Q: What does r²SCAN ΔSCF on r²SCAN+rVV10 geometries give for an O atom (in Cl3GaHHfO2; bonded to Ga and Hf) of the adsorbed product of the step Ga-O-H* + HfCl4 → Ga-O-HfCl3* + HCl (earlier: GaMe3 binds at O-H and loses Me as CH4, then H2O replaces the grafted group's Me with OH, releasing CH4 (twice)) on low-cristobalite SiO₂ (101) facet terminated by single silanols at 4.9/nm² (adsorbate coverage of 0.61 per nm²) (remark: its lab check passed, but had no case like this; the product may have lower forms)?
A: The core-level O 1s binding energy (from the vacuum level of the adsorbate-free surface, calibrated to one measured line) is 536.52 eV, the core-level O 1s binding-energy shift (relative to the substrate's own line) is -1.45 eV, the initial-state part of the O 1s shift (relative to the substrate's own line) is -0.45 eV and the final-state (screening) part of the O 1s shift (relative to the substrate's own line) is -1.00 eV.

Task: estimate the r²SCAN ΔSCF on r²SCAN+rVV10 geometries result for a surface O atom (bonded to 2 Hf; accepting an H bond from N; 0.8 Å below the adsorbate-free surface's top heavy atom) beside reacted Hf(NMe2)4 (turned into C8H25HfN4 (with H from the slab, on Hf and O)) on hydroxylated monoclinic HfO2(001), with 7.6 bridging OH per nm² (coverage 0.95 per nm²) (remark: its lab check passed, but had no case like this; other products may be lower).
Answer: core-level O 1s binding energy (from the vacuum level of the adsorbate-free surface, calibrated to one measured line) 534.41 eV, core-level O 1s binding-energy shift (relative to the substrate's own line) -0.90 eV, initial-state part of the O 1s shift (relative to the substrate's own line) -0.87 eV and final-state (screening) part of the O 1s shift (relative to the substrate's own line) -0.03 eV

Q: What does PBEsol ΔSCF on r²SCAN+rVV10 geometries give for a surface O atom (bonded to 3 Al, and to Al of the adsorbate; 0.1 Å below the adsorbate-free surface's top heavy atom; one of 3 alike) beside intact adsorbed AlCl3 on clean (0001)-oriented α-Al₂O₃ surface (adsorbate coverage of 0.73 per nm²) (remark: its lab check passed, but had no case like this)?
A: The core-level O 1s binding energy (from the vacuum level of the adsorbate-free surface, calibrated to one measured line) is 536.61 eV and the core-level O 1s binding-energy shift (relative to the substrate's own line) is 1.15 eV.